Computed values

At the optB86b-vdW level, massicot (plumbous oxide) shows a density of 9.49 g/cm³ and an energy above competing phases of -190 meV/atom. Experimentally, it has a density of 9.71 g/cm³ (orthorhombic).

According to r2SCAN+rVV10, TlAl2AsO6 in C2/m has a density of 5.21 g/cm³, an energy above competing phases of 75 meV/atom and a cohesive energy of 5.26 eV/atom.

According to r2SCAN+U, Fe2O(AsO4) in C2/c has a density of 4.59 g/cm³ and an energy above competing phases of 29 meV/atom.

At the GGA-PBE level, FeTaO4 in P2/c shows a density of 7.45 g/cm³ and a cohesive energy of 6.40 eV/atom.

At the r²SCAN level, Li3TbBi2 in P-3m1 shows a density of 7.28 g/cm³.

At the GGA-PBE level, β-tridymite-type beryllium difluoride in P63/mmc shows a density of 1.67 g/cm³, an energy above competing phases of 8 meV/atom and a cohesive energy of 5.26 eV/atom. In experiments on BeF2 (amorphous), the density is 1.986 g/cm³ (298 K). In experiments on BeF2 (β-cristobalite, Fd-3m), the cohesive energy is 359.4 kcal/mol.

At the r²SCAN level, LuHg2F7 in Fd-3m shows a density of 8.62 g/cm³, an energy above competing phases of 176 meV/atom and a cohesive energy of 3.69 eV/atom.

At the r2SCAN+rVV10 level, TlHg3O2F3 in C2/c shows a density of 10.04 g/cm³ and a cohesive energy of 2.60 eV/atom.

According to r2SCAN+D4, trifluorophosphine sulfide in P-3m1 has a density of 1.86 g/cm³ and an energy above competing phases of 14 meV/atom.

At the r²SCAN level, CaAuGe in P-6m2 shows a density of 8.10 g/cm³, an energy above competing phases of 31 meV/atom, a cohesive energy of 3.89 eV/atom and a states at Fermi level of 0.29 per eV per atom.

According to r2SCAN+rVV10, Ba5H2Se3F10 in P1 has a density of 5.07 g/cm³, an energy above competing phases of 27 meV/atom and a cohesive energy of 4.78 eV/atom.

At the r²SCAN level, BaSiO3 in I-4 shows a density of 4.27 g/cm³, an energy above competing phases of 135 meV/atom and a cohesive energy of 6.15 eV/atom. As measured, BaSiO3 (P212121) has a density of 4.4 g/cm³ (given as specific gravity).

According to r²SCAN, Pb2LuSbO6 in R3 has a density of 9.43 g/cm³, an energy above competing phases of 21 meV/atom and a cohesive energy of 5.02 eV/atom.

According to r²SCAN, SmMgTl in P-62m has a density of 7.98 g/cm³, an energy above competing phases of -134 meV/atom and a states at Fermi level of 0.10 per eV per atom.

According to r2SCAN+rVV10, ThCr2Si2-type BaRu2As2 has a density of 7.69 g/cm³, a cohesive energy of 5.16 eV/atom and a states at Fermi level of 0.329 per eV per atom.

According to r²SCAN, sodium lithium carbonate in P-6 has a density of 2.33 g/cm³, an energy above competing phases of 10 meV/atom and a cohesive energy of 5.08 eV/atom.

At the r²SCAN level, Sr3Co2N3 in I4/mmm shows a density of 4.87 g/cm³, a cohesive energy of 4.31 eV/atom and a states at Fermi level of 0.322 per eV per atom.

According to r²SCAN, platinic oxide in R-3m has a density of 10.30 g/cm³, an energy above competing phases of 52 meV/atom and a cohesive energy of 4.33 eV/atom. Measurements on PtO2 (phase not stated) find a density of 10200 kg/m³ (298 K).

At the r²SCAN level, Ti3Ru3SiSb2 in P-62m shows a density of 8.16 g/cm³, a cohesive energy of 5.32 eV/atom and a states at Fermi level of 0.81 per eV per atom.

According to r²SCAN, Th2Ta3O11 in Cm has a density of 8.94 g/cm³, an energy above competing phases of 112 meV/atom and a cohesive energy of 7.56 eV/atom.

According to r2SCAN+U, Rb3Co2O5 in C2/m has a density of 3.97 g/cm³ and an energy above competing phases of 36 meV/atom.

At the r²SCAN level, B2CS in P-4m2 shows a density of 3.10 g/cm³ and a cohesive energy of 5.92 eV/atom.

At the r²SCAN level, Al2PbAs2Se in R3m shows a density of 5.38 g/cm³, an energy above competing phases of 80 meV/atom and a cohesive energy of 3.61 eV/atom.

According to r2SCAN+rVV10, Ag2CdSe2 in Cmc21 has a density of 6.03 g/cm³ and a cohesive energy of 2.87 eV/atom.

At the GGA-PBE level, K2Au in I4/mcm shows a density of 3.63 g/cm³, an energy above competing phases of -16 meV/atom, a cohesive energy of 1.80 eV/atom and a states at Fermi level of 0.43 per eV per atom.

At the r²SCAN level, BaCu2P4 in Fddd shows a density of 4.91 g/cm³, an energy above competing phases of -39 meV/atom, a cohesive energy of 3.92 eV/atom and a states at Fermi level of 0.10 per eV per atom.

At the r2SCAN+rVV10 level, Ba2ScVO6 in Fm-3m shows a density of 6.00 g/cm³, an energy above competing phases of 59 meV/atom and a cohesive energy of 6.37 eV/atom.

According to r2SCAN+rVV10, Tl2C15F2 in P321 has a density of 4.47 g/cm³, an energy above competing phases of 18 meV/atom, a cohesive energy of 6.81 eV/atom and a states at Fermi level of 0.01 per eV per atom.

According to r2SCAN+U+rVV10, Ca2MnO2(OH)3 in P-1 has a density of 3.01 g/cm³ and an energy above competing phases of 47 meV/atom.

According to r²SCAN, YbCu2O2 in I41/amd has a density of 8.51 g/cm³, an energy above competing phases of 381 meV/atom, a cohesive energy of 4.60 eV/atom and a states at Fermi level of 0.31 per eV per atom.

At the r2SCAN+U level, LuCoI4F in P-42c shows a density of 4.59 g/cm³ and an energy above competing phases of 40 meV/atom.

At the r2SCAN+D4 level, HfMoO4(TeO3) in P-3 shows a density of 5.12 g/cm³ and an energy above competing phases of 53 meV/atom.